With LDA, we obtain for Si7C in I-42m a calculated band gap of 0.3 eV.
With HSE06, we obtain for a Sb-for-S substitution (Sb_S) (next to 1 Ag, 1 Ge and 2 Rh) in RhAgGeS4 in Imma, no. 74 (1 in 16) (remark: doubtful) a net spin moment of the cell of 0.500 μB and a largest spin moment on one atom of 0.074 μB.
Calculations on a N-for-O substitution (N_O) (site 1 of 2) in LuH2O2Cl in Pnma, no. 62 (1 in 16) with HSE06 yield a calculated widest gap near the Fermi level of 3.311 eV, a calculated gap between filled and empty levels of 2.493 eV and a net spin moment of the cell of 1 μB.
With optB86b-vdW, we obtain for In2GaAl3P6 in C2 a calculated widest gap near the Fermi level of 1.585 eV and a calculated gap between filled and empty levels of 1.585 eV.
Calculations on a Cr-for-Pb substitution (Cr_Pb) in alpha-PbO (1 in 16) with r²SCAN+rVV10 (remark: doubtful: differences from other cells or methods may come from unequal k-meshes, smearings or other settings) yield a largest spin moment on one atom of 3.040 μB.
With r²SCAN, we obtain for a Se-for-O substitution (Se_O) (3-fold site) in SnMn2ZnO6 in R3, no. 146 (1 in 24) a lattice constant a of 5.254 Å, a lattice constant c of 14.35 Å, a mean distance from the doped site to its 3 nearest neighbours of 2.393 Å and a change in volume per atom of 5.116 %.
Calculations on the (100) facet of MgLiFrTe2 in I-4m2, no. 119 (6.9 Å film) with HISS (remark: doubtful: the cells may differ in a second way, such as a distortion that only some of them made, so their differences needn't come from the stated change) yield an electron affinity of 2.8 eV.
Calculations on wurtzite MgSe in P63mc, no. 186 with HSE06 yield a calculated widest gap near the Fermi level of 3.651 eV and a calculated gap between filled and empty levels of 3.651 eV. Experiment gives MgSe (zinc blende, F-43m) a band gap of 4.05 eV (300 K).
With LDA, we obtain for the neutral Al vacancy (V_Al) (11-fold site) in Al8Cu3Ag2 in Cmmm, no. 65 (26-atom cell) a density of states within about 0.4 eV of the Fermi level of 0.279 states/eV per atom.
With PET-OMat-S (machine-learned potential), we obtain for NiPt4La in P6/mmm, no. 191 an energy of formation of -0.7 eV/atom.
Calculations on a Se-for-S substitution (Se_S) (6-fold site) in BiTl2ScS4 in P2/m, no. 10 (1 in 16) with HSE06 (remark: doubtful: it includes the strain energy of another functional's geometry) yield a substitution energy of 0.1 eV.
Calculations on the (101) facet of BiCu3Ba2O6 in P4/mmm, no. 123 (7.3 Å film) with HSE06 yield a work function of 3.5 eV.